Simulation summary

Task: estimate the PET-OMat-S (machine-learned potential) result for Cl substituting for Br (site 2 of 2) in Cs2TaSBr5 [I4mm] (1 in 20).
Answer: ΔE_sub -0.56 eV

Q: What does DFT-PBEsol give for a substitutional titanium impurity at the niobium site (Ti_Nb) (site 2 of 2) in orthorhombic NbIr [#51] (on 1 of 12 sublattice sites)?
A: The ΔE_sub is -0.37 eV.

Task: estimate the r2SCAN+SOC result for Hg substituting for Al in IrAl2O6 [P42/mnm] (1 in 8).
Answer: ΔE_sub 9.28 eV

Task: estimate the DFT-r2SCAN result for Ga substituting for Sn in WSnO4 [P213] (1 in 4).
Answer: ΔE_sub 0.93 eV

Q: What does rVV10 give for Sb substituting for Se (site 3 of 7) in InGa7TeSe7 [P3m1] (1 in 21)?
A: The ΔE_sub is 1.52 eV.

Q: What does DFT-PBEsol give for a substitutional gold impurity at the silver site (Au_Ag) in orthorhombic AgCu7 [#69] (on 1 of 4 sublattice sites)?
A: The ΔE_sub is -0.47 eV.

Q: What does vdW-DF2 give for Fe substituting for Cu in ScCoCuSn [F-43m] (1 in 8)?
A: The ΔE_sub is -0.06 eV.

Task: estimate the DFT-r2SCAN result for a substitutional zinc impurity at the mercury site (Zn_Hg) in cubic HgF2 (on 1 of 16 sublattice sites).
Answer: ΔE_sub -2.45 eV